DFT results

* AlN, (Zn_Al–Si_Al) defect complex, charge +1, spin 1/2, about C1 symmetry, nucleus: Al with 4 N at 1.87 to 1.91 Å, 1.91 Å from the atom with the most spin: r²SCAN on HSE06 geometries (remark: the isotropic part lacks core polarization) isotropic component of the aluminum-27 hyperfine interaction -20.8 MHz, axial part b of the aluminum-27 hyperfine interaction (A∥ = A_iso + 2b) 0.59 MHz
* sapphire (Al2O3), (Hf_Al–Hf_Al) defect complex, charge -1, spin 1/2, about Ci symmetry, nucleus: Al with 6 O at 1.84 to 2.00 Å, 2.91 Å from the atom with the most spin, mean of 2 alike: DFT-HSE06 (remark: the isotropic part lacks core polarization) isotropic component of the aluminum-27 hyperfine interaction 9.11 MHz, axial part b of the aluminum-27 hyperfine interaction (A∥ = A_iso + 2b) 0.39 MHz